First-principles data

Task: estimate the PET-MAD-S 1.6 (machine-learned potential) result for rhombohedral SnSi4C5 (R3m, no. 160) (at a pressure of 6 GPa) (remark: without LO-TO splitting).
Answer: highest zone-center phonon frequency 956 cm⁻¹